{"compound": "InGaZnO4 in the amorphous phase", "system": "O atom (bonded to 2 In and 2 Ga; 3.45 Å from the defect) at an O vacancy (charge +2; the missing O was bonded to 3 In and 1 Zn; nearest metals In at 2.2 Å, In at 2.4 Å, Zn at 2.5 Å, In at 2.5 Å and Zn at 3.1 Å)", "method": "r2SCAN", "remark": "such values missed their lab check; a learned potential made the glass", "¹⁷O quadrupolar coupling constant C_Q [MHz]": -1.97, "asymmetry parameter η of the electric field gradient tensor": 0.73}